Simulation summary

We ran HSE06-D3(BJ)//r2SCAN+rVV10 on the etch step *InF2 + HF(g) → *InF2-F + H (on 1 O), where F is shared with In and In (HF splitting its H-F bond; once the site has reacted with 2 HF) on bixbyite-structured In2O3 (111) surface without adsorbates (1.78 nm² cell) (remark: not checked against measurements; an adsorbed atom ends beneath the surface; other bonds change too) and found that its energy of the same dissociation relative to the separated reactants, product in its lowest-energy structure found even if bonded otherwise than in the equation is -0.66 eV.

When the etch step Cl2(g) → Cl (on 1 O) + Cl (on 3 Y) (Cl2 breaking its Cl-Cl bond) on bixbyite-structured Y2O3 (111) surface without adsorbates (1.94 nm² cell) is calculated with HSE06-D3(BJ)//r2SCAN+rVV10 (remark: not checked against measurements), the energy of the same dissociation relative to the separated reactants, product in its lowest-energy structure found even if bonded otherwise than in the equation is -2.73 eV.

When the etch step HCl(g) → Cl (on 2 Zr) + H (on 1 O), with the surface's O-Zr formed (HCl splitting its H-Cl bond, starting over Zr and O) on clean (001) face of ZrO2 in the monoclinic phase (1.07 nm² cell) is calculated with r2SCAN+rVV10 (remark: not checked against measurements; other bonds change too; the surface is metastable, as it has a lower form), the energy of the same dissociation relative to the separated reactants, product in its lowest-energy structure found even if bonded otherwise than in the equation is -2.74 eV.